cubic gallium(III) arsenide (space group No. 216), Ge_As at the Ga core of the 30° Shockley partial dislocation, Burgers vector 1/6⟨112⟩, line along ⟨110⟩, glide plane (111), core structure: glide set, with its core atoms paired along the line, one defect per 16.0 Å of line / r2SCAN (remark: not checked against measurements; includes the potential of a charged line, which depends on the cell) / charge transition level ε(+1/-1) at the dislocation core, relative to the bulk VBM 0.44 eV
hexagonal carborundum (space group No. 186), Si_C at the Si core of the basal 90° Shockley partial, 4H polytype, Burgers vector 1/3⟨1-100⟩, line along ⟨11-20⟩, glide plane (0001), core structure: glide set, with the single-period reconstruction, one defect per 12.3 Å of line / r2SCAN (remark: not checked against measurements) / charge transition level ε(+2/+1) at the dislocation core, relative to the bulk VBM 0.64 eV / charge transition level ε(+1/0) at the dislocation core, relative to the bulk VBM 0.78 eV / Fermi level above the bulk VBM at which the defect in the bulk changes between charge states +1 and 0 0.07 eV